monoclinic ordered W0.125Mo0.875N [Cm], 9 GPa
functional: DFT-PBE
longest distance from W to its first shell of neighbours: 2.164 Å
change in volume: -2.563 %

niobium dioxide, sheet, uniaxial strain ε_xx = -1.6%, x ∥ shortest lattice vector
functional: DFT-PBE
remark: doubtful: the cells may differ in a second way, such as a distortion that only some of them made, so their differences needn't come from the stated change
density of states within about 0.2 eV of the Fermi level: 0.519 states/eV per atom
energy relative to the unstrained cell: -3.361 meV/atom
uniaxial stress, positive in tension: -1.335 N/m